G₀W₀@r2SCAN gives BeCuPt$_{2}$ (P4/mmm) a G0W0 electron lifetime at 2 eV of 10.5 fs, an electron λ$_{inel}$ (2 eV, G₀W₀) of 10.3 nm, an electron λ$_{inel}$ (5 eV, G₀W₀) of 3.0 nm, a τ$_{h}$ at 2 eV (G₀W₀) of 3.3 fs and a hole IMFP at 2 eV (G0W0) of 0.9 nm. r2SCAN+rVV10 predicts that HgRu$_{2}$Y$_{3}$ (P-3m1) has a magnetic moment of 0.00 Bohr magnetons per atom.